First-principles data

CaBi2O6 (P-31m)
functional: r²SCAN
energy of formation: -1.5 eV per atom

Ir2SiO6 (P21)
functional: r²SCAN
energy of formation: -1.6 eV per atom

Cu18Zn2O15 (C2)
functional: r2SCAN+rVV10
energy of formation: -0.7 eV per atom

Cu2Ga5O2N (C2/m)
functional: r²SCAN
energy of formation: -0.7 eV per atom

TmPtScO5 (Pbam)
functional: r²SCAN
energy of formation: -2.7 eV per atom

PtTcO4 (I41md)
functional: r²SCAN
energy of formation: -1.1 eV per atom

rocksalt LaO (Fm-3m)
functional: r²SCAN
energy of formation: -3.1 eV per atom

ReMnGe2 (P21/c)
functional: r²SCAN
energy of formation: 0.0 eV per atom

TaW2N5 (P21/c)
functional: r²SCAN
energy of formation: -0.7 eV per atom

CaFeRuO4 (P21/c)
functional: r2SCAN+U
energy of formation: -2.0 eV per atom

TiTaCr4 (F-43m)
functional: r²SCAN
energy of formation: 0.0 eV per atom

PmP2O6Br (P43212)
functional: r²SCAN
energy of formation: -2.6 eV per atom

NiGe3 (C2/m)
functional: r²SCAN
energy of formation: -0.1 eV per atom

ScInF6 (R-3)
functional: r²SCAN
energy of formation: -3.5 eV per atom

Mg3AsP (P3m1)
functional: r2SCAN+rVV10
energy of formation: -0.8 eV per atom

Mg3Mn2N4 (Pmmn)
functional: HSE06
energy of formation: -0.6 eV per atom